Compound	Symmetry	System	Theory	Remark	Result
gamma-indium(II) selenide	R3m, no. 160	interstitial phosphorus atom, growth conditions chosen to minimise the dopant's formation energy, P chemical potential -0.13 eV referenced to the element	r2SCAN+rVV10 with HSE06 band edges	a lower state may be missing; not checked against measurements	formation energy in the +1 charge state with the Fermi level at the valence band maximum 1.80 eV; formation energy in the 0 charge state with the Fermi level at the valence band maximum 2.07 eV; formation energy in the -1 charge state with the Fermi level at the valence band maximum 2.75 eV; midgap formation energy 2.07 eV
α-aluminum trifluoride	R-3c, no. 167	interstitial molybdenum atom, growth conditions chosen to minimise the dopant's formation energy, Mo chemical potential 0 eV referenced to the element	r2SCAN with HSE06 band edges	a lower state may be missing; an unsure finite-size correction; not checked against measurements	formation energy in the +4 charge state with the Fermi level at the valence band maximum -9.65 eV; formation energy in the +3 charge state with the Fermi level at the valence band maximum -8.78 eV; formation energy in the +2 charge state with the Fermi level at the valence band maximum -4.54 eV; formation energy in the -3 charge state with the Fermi level at the valence band maximum 38.73 eV; midgap formation energy 5.98 eV
ScAl7N8	Cm	interstitial Zn, an ordered alloy, with the pure elements as reservoirs	hybrid DFT (HSE06)	a lower state may be missing; not converged with the cell's size; not checked against measurements	formation energy in the -1 charge state with the Fermi level at the valence band maximum 11.72 eV; formation energy in the -2 charge state with the Fermi level at the valence band maximum 16.90 eV
monoclinic arsenic(III) selenide	-	sodium substitutional on arsenic, at the 4e position coordinated by 3 Se atoms, mean bond length 2.42 Å, optimal growth conditions for incorporation, with Na and As chemical potentials of -2.22 and -0.34 eV referenced to the pure elements	r2SCAN+rVV10 with HSE06 band edges	not converged with the cell's size; not checked against measurements	formation energy in the +2 charge state with the Fermi level at the valence band maximum 0.14 eV; formation energy in the +1 charge state with the Fermi level at the valence band maximum 0.59 eV; formation energy in the 0 charge state with the Fermi level at the valence band maximum 1.04 eV; formation energy in the -1 charge state with the Fermi level at the valence band maximum 2.43 eV; formation energy in the -2 charge state with the Fermi level at the valence band maximum 3.44 eV; midgap formation energy 1.04 eV